Calculated properties

formula; case; theory; remark; result
hydroxylated α-cristobalite SiO2(101) (single silanols, 4.9 OH/nm²); band of the bend of OH bonded to Hf and Si (one mode per cell) at the reacting site before the step O-HfCl3* + NH3 → O-HfCl2(NH2)* + HCl (earlier: HfCl4 binds at O-H and loses Cl as HCl), 1.6 nm² cell; DFT-PBEsol; "not checked against measurements; rough, from few k-points"; IR intensity per cell summed over both in-plane directions 97 km/mol
Si(110) slab with H atoms on the remaining surface sites; band of the Sb-H stretch of SbH2 bonded to Si (2 modes per cell) at the reacting site after the step SbH3(g) → SbH2* + H* (at two bonded surface atoms (bare Si and bare Si)), 1.3 nm² cell; DFT-PBEsol; "not checked against measurements; the product may have lower forms"; infrared intensity per cell for polarization perpendicular to the surface 26 km/mol